Calculated properties

With DFT-HSE06, we obtain for MgBe2BaB2O6F2 (space group P-3) a cell volume per atom of 10.1 Å3/atom.
With MACE-MPA-0 (machine-learned potential), we obtain for Zn2RuTi3 (space group P4/mmm) (ε_[001] = +3%, uniaxial) a cell volume per atom of 15.4 Å3/atom.
With DFT-PBEsol, we obtain for In3GaAs4 (space group I4/mmm) (at 2 GPa) a cell volume per atom of 21.2 Å3/atom.
Calculations on Ta2MoPd9 (space group P4/mmm) (+2.4% biaxial strain in the (001) plane) with EAM (force field) yield a cell volume per atom of 15.6 Å3/atom.
With DFT-r2SCAN, we obtain for MoK2F6 (space group P-3m1) a cell volume per atom of 14.9 Å3/atom.
With DFT-r2SCAN, we obtain for Co3VSe6 (space group R-3) a cell volume per atom of 17.9 Å3/atom.
Calculations on TaSnTiS6 (space group P3m1) (ε_[11-20] = -1%, uniaxial) with rVV10 yield a cell volume per atom of 20.9 Å3/atom.
With r²SCAN-L, we obtain for Ag2AuMg3 (space group P4/mmm) a cell volume per atom of 18.0 Å3/atom.
With DFT-PBEsol, we obtain for Sc4ZnCuGa2 (space group P4/mmm) a cell volume per atom of 17.8 Å3/atom.
With DFT-PBEsol, we obtain for Ni2ZrMgSb2 (space group R3m) a cell volume per atom of 18.4 Å3/atom.
With DFT-PBEsol, we obtain for Ag5TaMg4 (space group P4/mmm) a cell volume per atom of 17.4 Å3/atom.
With DFT-r2SCAN, we obtain for Zr3HfO8 (space group R-3m) a cell volume per atom of 10.9 Å3/atom.
With DFT-r2SCAN, we obtain for URh5Al2 (space group I4/mmm) a cell volume per atom of 14.6 Å3/atom.
Calculations on Ru3Ca2O8 (space group C2/m) with DFT-HSE06 (remark: doubtful: the cell isn't fully relaxed) yield a cell volume per atom of 12.2 Å3/atom.
With DFT-PBEsol, we obtain for PbHg4Te5 (space group R-3m) a cell volume per atom of 28.2 Å3/atom.
Calculations on MgK2Cl2I2 (space group I4/mmm) (at 2 gigapascals) with DFT-PBEsol yield a cell volume per atom of 28.7 Å3/atom.